formula & symmetry & case & measured & method & remark & result \\
\hline
pyrite-type CdSe2 & - & - & - & HSE & - & computed smallest direct gap 1.603 eV \\
TiMoTe4 & P21/m, No. 11 & under biaxial strain of -1.5% in the (001) plane & - & SCAN & - & density of states within about 0.4 eV of the Fermi level 0.391 states/eV per atom \\
Sn5Ge & Cm, No. 8 & under biaxial strain of +3.6% in the (010) plane & - & GGA-PBE & - & computed band gap 0.0 eV \\
Li2TaSbO6 & R-3, No. 148 & - & - & GGA-PBE & - & bulk modulus 147 GPa \\
Ba2ZrPbO6 & P4/mmm, No. 123 & under biaxial strain of +1.5% in the (001) plane & - & PET-OMAD-S+D3(BJ) (machine-learned potential) & - & volume 15 Å³ per atom \\
Fe3Si & Pm-3m & - & Fe3Si (D0_3 (AlFe3 type), Fm-3m): saturation moment per atom 1.21 μB (6.5 K) & DFT-LDA & - & net moment 1.1 μB per atom \\
PdPtNi & P3m1, No. 156 & - & - & MACE-MPA-0 (machine-learned potential) & - & volume 14 Å³ per atom \\
Mo6C5 & C2/m, No. 12 & - & - & r²SCAN & - & mean distance from the Mo site to its 5 nearest neighbours 2.180 Å \\
RuNi2Ga & Fm-3m, No. 225 & 4 GPa & - & GGA-PBE & - & volume 12 Å³ per atom \\
AlGaHfMoO8 & Cm, No. 8 & under biaxial strain of +1.2% in the (010) plane & - & GGA-PBEsol & doubtful & mean electron mass 2.13 electron masses \\
α-PtO2 & P-3m1, No. 164 & - & - & PBE+D3(BJ) & - & static permittivity 11 \\
cubic HfO2 & Fm-3m, No. 225 & - & HfO2 (phase not stated): band gap 5.5 eV (bulk) & HSE06@PBE & - & computed band gap 5.5 eV \\
Ga2AlP2Sb & P3m1, No. 156 & - & - & r²SCAN & - & volume 23 Å³ per atom \\
ordered HfSe0.75S1.25 & - & freestanding sheet & - & HSE06@PBE & - & electron affinity 4.8 eV \\
NbCuBr2F & P2/m, No. 10 & - & - & PET-OMat-S (machine-learned potential) & doubtful: it relaxed to a cell whose proportions differ from the given one's by over 8% & volume 22 Å³ per atom \\
IrCoNiAl3 & P3m1, No. 156 & - & - & PET-OMat-S (machine-learned potential) & - & bulk modulus 178 GPa \\
Nd5Mn2Rh3 & I213, No. 199 & - & - & GGA-PBE & - & energy of formation -0.3 eV per atom \\
La2MoN2O2 & P-6m2, No. 187 & - & - & GGA-PBE & - & net moment 0.2 μB per atom \\
alpha-quartz SiO2 & P3221 & - & - & GGA-PBEsol & - & energy relative to the P212121 structure 1.42 meV/atom \\
Cu2NiSn & Pm, No. 6 & shear strain of +3% between the [001] and [010] directions & - & GGA-PBE & - & density of states within about 0.2 eV of the Fermi level 0.429 states/eV per atom \\
cubic LaAlO3 & - & under biaxial strain of +1.6% in the (001) plane & - & r²SCAN+D4 & - & mean electron mass 0.53 electron masses \\
Ba3SnTi2O9 & P4/mmm, No. 123 & under uniaxial strain of +1.6% in the [001] direction & - & GGA-PBE & - & mean transverse strain -0.407 % \\
ordered NbW0.5Mo0.5S3Se & - & freestanding sheet, +1.5% in-plane biaxial strain & - & GFN1-xTB (tight binding) & - & density of states within about 0.2 eV of the Fermi level 0.855 states/eV per atom; energy relative to the unstrained cell 6.265 meV/atom; mean in-plane stress, positive in tension 1.178 N/m \\
ordered InP0.25As0.25Sb0.5 & Pm, No. 6 & - & - & PET-OMat-S (machine-learned potential) & - & lowest optical phonon at the zone centre (negative if imaginary) 39.19 cm⁻¹ \\